DFT results

Calculations on hexagonal CuAl6Ge2 [P-62m] with r2SCAN, for the best-conducting or the mean polarisation yield a lowest plasmon energy ħω_p (highest-conductivity or averaged polarization) of 16.62 eV. With r2SCAN, for the best-conducting or the mean polarisation, we obtain for rhombohedral Li11Ga2Al7 [R-3m] (remark: above a zero of ε1 at 0.87 eV that is too damped to count) a lowest plasmon energy ħω_p (highest-conductivity or averaged polarization) of 13.21 eV. Calculations on tetragonal Cs2LiCu5Se6 [P4_2/nnm] with r2SCAN, for the best-conducting or the mean polarisation yield a lowest plasmon energy ħω_p (highest-conductivity or averaged polarization) of 1.95 eV. Calculations on trigonal HgSiN [P-3m1] (wavelength: 633, thickness: 10) with r2SCAN+rVV10, for the best-conducting or the mean polarisation yield a lowest plasmon energy ħω_p (highest-conductivity or averaged polarization) of 4.29 eV. Calculations on monoclinic Ca4NdO5 [C2/m] with r2SCAN, for the best-conducting or the mean polarisation yield a lowest plasmon energy ħω_p (highest-conductivity or averaged polarization) of 2.17 eV. With r2SCAN, for the best-conducting or the mean polarisation, we obtain for orthorhombic Ho2PdGe6 [Amm2] a lowest plasmon energy ħω_p (highest-conductivity or averaged polarization) of 15.76 eV. Calculations on Cs6O [Fd-3m] (wavelength: 633, thickness: 10) with r2SCAN, for the best-conducting or the mean polarisation yield a lowest plasmon energy ħω_p (highest-conductivity or averaged polarization) of 1.95 eV. With r2SCAN, for the best-conducting or the mean polarisation, we obtain for rhombohedral Pb2Sn2Sb2Te [R-3m] (remark: above a zero of ε1 at 0.33 eV that is too damped to count) a lowest plasmon energy ħω_p (highest-conductivity or averaged polarization) of 14.21 eV.